Computed values

The reaction O-H* + Zr(NMe2)4 → O-Zr(NMe2)3* + HNMe2 (first ligand exchange) on amorphous Ta2O5 with 4.7 OH per nm² (1.27 nm² cell) was studied in r2SCAN+rVV10 (remark: one patch of a glass that a learned potential made; other bonds change too), where its zero-point correction to the reaction energy (from the separated reactants to the separated products) equals 0.05 eV.
Within r2SCAN-D4/SMD//B3LYP-D4 with no outer waters and a literature proton hydration energy, the aqueous equilibrium [Ba(H2O)9]²⁺ ⇌ [Ba(OH)(H2O)7]⁺ + H2O + H⁺ (remark: the same calculation in ωB97M-V/SMD missed its lab check; the method's mean absolute error on like measurements is 4.0 log units) is found to have a pKa at 25 °C of 15.4.
An ordered monolayer of the sulfonic acid C10H5F17O3S (R-SO3H → RSO3* + H*, R = 1H,1H,2H,2H-perfluorodecyl, H* on a surface anion) on (-111) face of bare monoclinic HfO2 was studied in rev-vdW-DF2 (remark: not checked against measurements; a small difference, which magnifies errors), where its reaction energy per added molecule (on going from 2.29 to 3.44 per nm², negative if favourable) equals -2.8 eV.
the gas-phase dissociative ionization e⁻ + BMe2(O2CH) → BMe(O2CH)⁺ + CH3 + 2 e⁻ was studied in PBE0-D3(BJ)//ωB97X-D3(BJ) (remark: not checked against measurements), where its thermochemical threshold energy at 0 K equals 10.53 eV.
A surface Mo atom (bonded to 10 Mo, and to Mo and Cl of the adsorbate; level with the adsorbate-free surface's top heavy atom) beside intact adsorbed MoO2Cl2 on bare (110)-oriented molybdenum surface (coverage 0.89 per nm²) was studied in PBEsol ΔSCF on r2SCAN+rVV10 geometries (remark: its lab check passed, but had no case like this; partly dissociated, with a bond stretched by over 18%; at best metastable, as a reacted form is lower), where its core-level Mo 3d5/2 binding energy (from the Fermi level, calibrated to one measured line) equals 227.57 eV and its core-level Mo 3d5/2 binding-energy shift (relative to the substrate's own line) equals -0.32 eV.
Within one-shot HSE06 on r2SCAN+rVV10 orbitals and geometries, a free-standing ZrO2 slab (parent phase: polar orthorhombic Pca21, orientation: (100), cation layers: 6) (polar axis c, with 1 × (3 O replaced by 2 N) on each face per 26 Å² cell) (remark: this method missed its lab check; the k-mesh can miss a band edge) is found to have an ionisation energy (from the bulk band edge, face with the higher vacuum level) of 8.31 eV and an ionisation energy (from the bulk band edge, face with the lower vacuum level) of 8.27 eV.
cyclo[C(CHCH2)CHCHCHCHCH]* → cyclo[C(CHCH)CHCHCHCHCH]* + H* on Ru(0001) was studied in harmonic transition-state theory on RPBE//rev-vdW-DF2, where its log10 of the forward rate constant in s⁻¹ (200 °C) equals 8.2, its log10 of the forward rate constant in s⁻¹ (300 °C) equals 9.0, its log10 of the forward rate constant in s⁻¹ (400 °C) equals 9.6, its log10 of the backward rate constant in s⁻¹ (300 °C, per site at unit coverages) equals 6.6 and its log10 of the reaction probability per collision from the gas (300 °C) equals 0.0.
the gas-phase reaction InBr3(NCMe) → InBr3 + MeCN (NCMe: acetonitrile) was studied in PBE0-D3(BJ) (remark: this method missed its lab check), where its bond dissociation enthalpy at 298 K equals 76.4 kJ/mol and its reaction entropy at 298 K and 1 bar equals 131 J/(mol K).
Na substituting for Zn at an intrinsic stacking fault (ISF) on (111) in cubic ZnTe (F-43m) (charge -1) was studied in r2SCAN, where its Bader charge of Na (on the site nearest the fault plane) equals 0.81 e, its distance from Na to its nearest atom (on the site nearest the fault plane) equals 2.875 Å, its Bader charge of Na (far from the fault) equals 0.80 e and its distance from Na to its nearest atom (far from the fault) equals 2.863 Å.
Within PBEsol + Landauer transport, Ni at the Σ5 (210)[001] symmetric tilt grain boundary in fcc Cu (substituting for Cu, 7.0 solute atoms per nm²) (remark: the same calculation in r2SCAN missed its lab check on pure metals' clean boundaries; the solute hardly binds there; the solute's site lies off the boundary plane) is found to have a specific resistance added to the clean boundary's of 0.109 fΩ m², a specific resistance of 0.249 fΩ m², a mean electron reflection probability of 22.4 % and a Landauer conductance per area of 0.9000 ×10¹⁵ S/m².
Within r2SCAN ΔSCF on r2SCAN+rVV10 geometries, an O atom (bonded to C) of intact adsorbed CO on bare TiN(100) (coverage 0.86 per nm²) (remark: not checked against measurements) is found to have a core-level O 1s binding-energy shift (relative to O bonded to C in gaseous CO, after adding the adsorbate-free surface's work function) of -6.86 eV, an initial-state part of the O 1s shift (relative to O bonded to C in gaseous CO, after adding the adsorbate-free surface's work function) of -1.14 eV and a final-state (screening) part of the O 1s shift (relative to O bonded to C in gaseous CO, after adding the adsorbate-free surface's work function) of -5.72 eV.
Within HSE06 on r2SCAN geometries, a Zn atom (bonded to 4 O; 3.87 Å from the defect) at an O vacancy holding one H (charge -1; as H on metal; the missing O was bonded to 2 In and 1 Ga; nearest metals Ga at 1.8 Å, In at 2.2 Å, Zn at 2.7 Å, Ga at 3.0 Å and In at 3.2 Å) in amorphous InGaZnO4 of low density (4.75 g/cm³) (remark: such values missed their lab check; a learned potential made the glass; it may ionize in a larger cell; metals trap two of the electrons, and in HSE06 such forms are almost never as stable as charge +1) is found to have a quadrupole coupling C_Q of ⁶⁷Zn of 16.4 MHz.
Within r2SCAN, vacancy-assisted diffusion of substitutional Co on N sites in tetragonal TiTaN2 (I41/amd) (an ordered alloy) (remark: not checked against measurements) is found to have a solute-vacancy binding energy (positive if they attract) of 0.10 eV.
Within HSE06+rVV10 on r2SCAN+rVV10 geometries, V adatom on freestanding h-BN monolayer with one B vacancy and 3 O substituents on its rim (remark: not checked against measurements; assumes that the spin changes freely) is found to have a barrier to pass through the sheet from where it lands of 1.90 eV.
Within rev-vdW-DF2, the reaction RhCp(CO)2* + O* → Rh(CO)2* + cyclo[CH(O)CHCHCHCH]* on Rh(111) precovered with 5.1 O per nm² (1.57 nm² cell) (remark: this method missed its lab check on clean surfaces' barriers; the barrier may be too low, as DFT didn't follow the whole path; DFT didn't follow the whole path) is found to have an activation barrier from the separately adsorbed reactants of 2.32 eV.
Within r2SCAN+rVV10, a free-standing (01-11) film of 6 cation layers cut from hexagonal (P-3m1) La2O3 (indexed on a 3.9 × 3.9 × 6.1 Å cell, 2×1 cell, with 3 HCl taken up on each face per 55 Å² cell) (remark: not checked against measurements; sensitive to the arrangement of H) is found to have a mean cation Bader charge in cation layer 1 (counted from the face with the higher vacuum level) of 2.09 e, a mean cation Bader charge in cation layer 2 (counted from the face with the higher vacuum level) of 2.09 e, a mean cation Bader charge in cation layer 3 (counted from the face with the higher vacuum level) of 2.08 e, a mean cation Bader charge in cation layer 4 (counted from the face with the higher vacuum level) of 2.08 e, a mean cation Bader charge in cation layer 5 (counted from the face with the higher vacuum level) of 2.09 e and a mean cation Bader charge in cation layer 6 (counted from the face with the higher vacuum level) of 2.09 e.